DFT results

threefold-coordinated C atom (Si_3≡C•) near the interface of SiO2 on polar 4H-SiC faces, 0.8 Å into the 4H-SiC from interface 2, the C face, (000-1), of 4H-SiC against SiO2, total charge -1, reaction: C-H + H in a bond of the channel → bare C + H2
functional: HSE06 hybrid DFT
remark: one path at one site in one model; the bonds that change differ from those named; more than one step, with one saddle converged; only one step of a longer route, starting from an intermediate; the bond breaks after this top; this method missed its lab check
forward barrier: 3.58 eV
reverse barrier: 2.12 eV

MeOH adsorbed on bare TiC(100), coverage 0.82 per nm², intact
functional: RPBE
shortest bond from adsorbate O to surface Ti: 2.43 Å

wurtzite aluminum nitride, defect pair of C at the N position and Zn at the Al position, charge -1, spin 1/2, about C3v symmetry, nucleus: N with 4 Al at 1.88 to 1.92 Å, 2.97 Å from the atom with the most spin, mean of 3 alike
functional: PBEsol on HSE06 geometries
isotropic ¹⁴N hyperfine coupling a: 4.88 MHz
axial ¹⁴N hyperfine coupling b (A∥ = a + 2b): 2.01 MHz
quadrupole coupling eQVzz/h of ¹⁴N: 0.10 MHz
net spin on the atom (in its Voronoi cell): 0.038 electrons

niobium nitride (NbN) in P-6m2, sodium impurity atoms dissolved, Δμi ≤ 0 and vacancy E_f ≥ 0 as the only bounds on the rich limits, no limits from other compounds
functional: r2SCAN meta-GGA
remark: not checked against measurements; a structure wasn't relaxed in its final electronic state
equilibrium activation energy of diffusion as an interstitial, from its most stable site (Nb-rich): 8.33 eV
equilibrium activation energy of diffusion as an interstitial, from its most stable site (N-rich): 10.98 eV

reaction Ir(MeCp)(cod)* → Ir(cyclo[C(CH2)CHCHCHCH])(cod)* + H* on Ir(111) precovered with 5.0 O per nm², 1.61 nm² cell, cod: 1,5-cyclooctadiene
functional: harmonic transition-state theory on optB88-vdW//rev-vdW-DF2
remark: the same calculation in rev-vdW-DF2 missed its lab check on clean surfaces' barriers; any barrier to entering the layer is left out; may be too fast, as any rise to the separated fragments isn't counted
log10 of the reaction probability per collision from the gas (300 °C, if the layer doesn't block it): 0.0

In-Zn-O in the amorphous phase (In:Zn at. ratio 1:5), Zn atom (bonded to 4 O; to 5 O without the defect; 3.40 Å from the defect) at interstitial H (charge -1; as H on metal; nearest metals Zn at 1.6 Å, Zn at 1.8 Å, Zn at 2.2 Å, Zn at 3.3 Å and Zn at 3.3 Å)
functional: r2SCAN meta-GGA
remark: not checked against measurements; a learned potential made the glass; usually not the lowest form at this charge; includes a lasting rearrangement of the glass; without the cell's charged background, about 0.2 eV higher per unit of positive charge; with the core hole its sign may differ
initial-state Zn 1s binding-energy shift (relative to its element's mean in the defect-free film): -0.05 eV
initial-state Zn 1s binding-energy shift (relative to the same atom without the defect): 0.05 eV

otherwise H-covered Si(001)-2×1, reaction Ga(CH3)2* + H* → GaCH3* + CH4(g) (elimination from an adsorbed fragment; the group's CH3 leaves with the other site's H, and its Ga atom bonds to that site) at neighbouring atoms of two dimers in one row (Si-Ga(CH3)2 and Si-H), 2.36 nm² cell
functional: transition-state theory on HSE06-D3(BJ)//r2SCAN+rVV10
remark: not checked against measurements
log10 of the rate constant of crossing the barrier in s⁻¹ (400 °C): -1.8
log10 of the rate constant of crossing the barrier in s⁻¹ (600 °C): 1.4
log10 of the rate constant of crossing the barrier in s⁻¹ (800 °C): 3.5
log10 of the rate constant of crossing the barrier in s⁻¹ (1000 °C): 4.9

(101)-oriented alpha-cristobalite SiO2 with 4.9 Q3 Si-OH surface sites per nm², band of the Si-O stretch of OH bonded to Si (mixed with the bend of OH bonded to Si; motion of the slab's own bonds; one mode per cell) at the reacting site before the step O-Hf(OMe)3* → O-HfH(OMe)2* + H2C=O (earlier: Hf(OMe)4 monomer binds at O-H and loses OMe as MeOH), simulation cell of 1.6 nm²
functional: rev-vdW-DF2
mean length of the stretching bonds: 1.631 Å

In-Ga-O in the amorphous phase (In:Ga at. ratio 1:5), Ga atom (bonded to 5 O; 3.95 Å from the defect) (the higher in coupling of 2 such) at an O vacancy holding one H (charge -1; as H on metal; the missing O was bonded to 3 Ga; nearest metals Ga at 1.8 Å, Ga at 1.8 Å, Ga at 2.6 Å, Ga at 3.4 Å and Ga at 3.5 Å)
functional: HSE06 on r2SCAN geometries
remark: such values missed their lab check; a learned potential made the glass; metals trap two of the electrons, and in HSE06 such forms are almost never as stable as charge +1; includes a lasting rearrangement of the glass
quadrupole coupling C_Q of ⁷¹Ga: -12.7 MHz

the aqueous cleavage of the Si-O bond of Si(CH2Cl)(CH3)2-OSiH3 (a cluster model of a silylated oxide or low-k film) by H3PO4, 3 further explicit waters, etchant at 1 mol/L, direct path with no adduct
functional: ωB97M-V/SMD//B3LYP-D4
remark: this method missed its lab check; the change with temperature is unreliable
Gibbs energy barrier at 80 °C (largest rise from the reactants or any minimum reached first): 114.7 kJ/mol
log10 of the Eyring rate per bond in s⁻¹ (80 °C, 1 mol/L of etchant): -4.1
Gibbs energy barrier at 160 °C (largest rise from the reactants or any minimum reached first): 131.6 kJ/mol
log10 of the Eyring rate per bond in s⁻¹ (160 °C, 1 mol/L of etchant): -2.9

the product complex of the gas-phase ligand exchange Mo(CH2CHCH2)Cp(CO)2 + SiH2I2 → MoCpI(CO)2 + SiH2ICH2CHCH2, singlet
functional: ωB97X-D3(BJ)
Mo-C distance (bond that the reaction breaks): 2.27 Å
Mo-C Mayer bond order (bond that the reaction breaks): 1.24
Si-I distance (bond that the reaction breaks): 5.71 Å
Si-I Mayer bond order (bond that the reaction breaks): 0.00
Mo-I distance (bond that the reaction forms): 2.81 Å
Mo-I Mayer bond order (bond that the reaction forms): 0.92

amorphous In-Ga-Zn oxide (In:Ga:Zn = 4:1:1), O atom (bonded to 2 Ga and 2 Zn at 1.83 to 2.41 Å), defect-free, quenched sample 5
functional: LAK on r2SCAN geometries
remark: such values missed their lab check; a learned potential made the glass
quadrupole coupling C_Q of ¹⁷O: -3.73 MHz